First-principles data

chalcopyrite AgGaSe2 in #122 by r²SCAN0 => B0 60 GPa [experiment: bulk modulus 59.8 GPa (chalcopyrite)]